Computed values

Formula; Space group; Case; Theory; Result
Ti₂HfSn; No. 63; same cell size and shape as Ti₂TaSn; r²SCAN; "average nearest-neighbor distance 2.777 angstrom; mean distance between the hafnium site and the 14 closest atoms 3.051 angstrom"
Ga₂AlPSb₂; No. 44; same cell size and shape as Ga₂AlPAs₂; r²SCAN; "average nearest-neighbor distance 2.394 angstrom; mean distance between the antimony site and the 4 closest atoms 2.488 angstrom"